Calculations on a surface Mo atom (bonded to 2 H and 10 Mo; 0.1 Å above the adsorbate-free surface's top heavy atom) beside reacted SiH3(NMe2) (split into C2H6NSi (on Mo) and 3 × H (on Mo)) on bare (110)-oriented molybdenum surface (areal coverage of 0.89 per square nanometer) with r2SCAN+rVV10 (remark: other products may be lower) yield a bond length Mo-H of 2.12 Å, a shortest bond length Mo-Mo of 2.72 Å and a longest bond length Mo-Mo of 3.16 Å. Calculations on Be dissolved in Ta2C (space group #164) (chemical potentials bounded by the elemental phases or spontaneous vacancy formation, competing compounds not considered) with optB86b-vdW on r2SCAN geometries (remark: not checked against measurements) yield an equilibrium activation energy of diffusion as an interstitial, from its most stable site (Ta-rich) of 3.46 eV and an equilibrium activation energy of diffusion as an interstitial, from its most stable site (C-rich) of 3.20 eV. With PBEsol, we obtain for perovskite BaTiO3 with 1 Ti replaced by Sc and 1 O by F in a supercell of 8 formula units (most stable configuration found, fully relaxed, monoclinic Cm, pseudocubic a ≤ b ≤ c) (remark: not checked against measurements; the cell is polar, so this may be a frozen ferroelectric's response; includes local shifts around the defects) an ionic polarization from formal charges of 21.3 μC/cm². With rev-vdW-DF2, we obtain for SiH2Cl adsorbed on Si-terminated TaSi2(10-12) precovered with 6.5 I per nm² (1.53 nm² cell) (remark: this method missed its lab check on clean surfaces; an adsorbed state may be short-lived; the search may have missed a lower arrangement of the layer) a formation energy (against SiH4(g), HCl(g) and H2(g)) of -0.15 eV and a change in adsorption energy from the clean surface (positive if weaker) of 1.62 eV. Calculations on vanadium incorporated on the As sublattice in As2Se3 (space group #12) (Wyckoff position 4i, 6-fold coordinated by Se, average bond length 2.68 Å) with r2SCAN+rVV10 yield a Bader charge of the V atom (defect charge +1) of 1.43 e, a Bader charge of the V atom (defect charge 0) of 1.39 e, a Bader charge of the V atom (defect charge -1) of 1.23 e, a Bader charge of the V atom (defect charge -2) of 1.31 e and a Bader charge of the V atom (defect charge -3) of 1.21 e. Calculations on an In atom (bonded to 6 O; 3.71 Å from the defect) at an O vacancy with one H 2.8 Å away (charge -1; as H on metal; the missing O was bonded to 2 In and 1 Zn; the metals nearest to the vacant site are In at 1.8 Å, Zn at 1.9 Å, In at 2.5 Å, Zn at 2.7 Å and In at 3.6 Å) in amorphous In-Zn mixed oxide with a molar In-to-Zn ratio of 5:1 with LAK on r2SCAN geometries (remark: such values missed their lab check, which had only other elements; a learned potential made the glass; it may ionize in a larger cell; metals trap two of the electrons, and in HSE06 such forms are almost never as stable as charge +1) yield a quadrupole coupling C_Q of ¹¹⁵In of -225 MHz. With r²SCAN, we obtain for a Zn atom (bonded to 3 O; to 4 O without the defect; 3.78 Å from the defect) at an O vacancy (charge 0; the missing O was bonded to 1 In and 3 Zn; nearest metals Zn at 1.7 Å, Zn at 1.7 Å, Zn at 1.7 Å, In at 2.5 Å and In at 3.4 Å) in amorphous In-Zn mixed oxide with a molar In-to-Zn ratio of 1:5 (remark: such values missed their lab check; a learned potential made the glass) a quadrupole coupling C_Q of ⁶⁷Zn of 55.0 MHz and a field-gradient asymmetry η of 0.14. With r2SCAN-D4//ωB97X-D3(BJ), we obtain for the reaction Mo(CH2CHCH2)4(g) + SiH4(g) → Mo(CH2CHCH2)3(SiH3)(g) + CH3CHCH2(g) (remark: not checked against measurements; part of the path wasn't followed, so the barrier may be higher) an activation enthalpy at 298 K (from separated reactants, singlet path) of 99.3 kJ/mol. With DD-r2SCAN + one-dimensional multiphonon theory with HSE06 coupling, we obtain for In on P's site in zinc-blende InP (space group F-43m) (net spin 3 μB at charge +1 and 2 μB at charge 0) (remark: from an extrapolated curve; other routes probably dominate; depends on where the coupling is taken; such values missed their lab check badly, and real capture can be far faster) a direct multiphonon capture cross-section at 300 K (electron capture at charge +1) of 8.3e-20 cm². With optB88-vdW//rev-vdW-DF2, we obtain for an adsorbed Cl atom on Si-terminated tetragonal WSi2(112) in the presence of preadsorbed F (16.9 atoms nm⁻²) (in-plane cell area 1.24 nm²) (remark: the same calculation in rev-vdW-DF2 missed its lab check on clean surfaces; the surface itself rearranges; the layer rearranges into a higher form than its reference, and a lower one may exist; the layer has a lower arrangement that the search missed; may include a further rebuilding of the surface) an adsorption energy (negative if bound) of -2.77 eV and a change in adsorption energy from the clean surface (positive if weaker) of 1.03 eV. Calculations on the etch step PF3(g) → F (on 1 Ni) + PF2 (on 1 O), which forms POF2, where the POF2 is held as an anion (PF3 breaking its P-F bond) on bare NiO(100) surface (surface area of 1.38 nm² per cell) with HSE06-D3(BJ)//r2SCAN+rVV10 (remark: not checked against measurements; no Hubbard U) yield a reaction energy (from the separated reactants to the product) of 0.12 eV. Calculations on W(NtBu)2(NMe2)2 adsorbed on Si(100)-(2×1), with one NH2 and one H on each dimer, and every NH2 on the same side of the row (non-dissociative adsorption, θ = 0.42 nm⁻²) with rev-vdW-DF2//r2SCAN+rVV10 (remark: not checked against measurements) yield an adsorption energy (negative if bound) of -0.69 eV. With r2SCAN+rVV10, we obtain for polar orthorhombic (Pca21) ZrO2 with Be on 3.12% of the cation sites and compensating vacancies on 1.56% of the O sites ((111) film at +2% biaxial strain, one quasi-random Zr31BeO63 cell, uniform polarization reversal with oxygen crossing the cation planes, through Pbcm) a mean travel of the anions relative to the cations of 0.825 Å and an effective charge of an anion over its travel of -2.03 e. With r²SCAN, we obtain for Mg on Si's site next to a vacancy of C in 4H-SiC (space group P63mc) (4H polytype, charge -1, Cs symmetry, local vibrational mode: the 2nd highest of 3, mostly of atoms other than the defect's Mg, in a phonon gap) (remark: its lab check passed, but had no case like this) a harmonic wavenumber of 697 cm-1 and a harmonic wavenumber (¹³C in place of ¹²C at a C 2.12 Å from the defect's Mg) of 692 cm-1. Calculations on the reaction Cl* + SiMe3* → SiMe3Cl (ligand's removal by a reducing agent's fragment; following SiMe3Cl → SiMe3* + Cl*; the grafted Si is bonded to three Ta of the surface) on bare Ta(110) facet (A = 1.23 nm² per surface cell) with r2SCAN+rVV10 yield a zero-point correction to the activation barrier of 0.03 eV and a zero-point correction to the reaction energy (to the separated products) of 0.03 eV. With r²SCAN, we obtain for a P vacancy near the Al2O3/In-terminated InP(001) interface (1.9 Å into the InP from interface 2, the lower cation-terminated (001) face of InP against Al2O3, at a site bonded to 4 In) (remark: one site in one model; shallow levels aren't counted; the defect moves or rebonds away from this site; includes a wider rearrangement of the stack) a stable charge with the Fermi level at the VBM of InP of 3 e and a stable charge with the Fermi level at the CBM of InP of 1 e.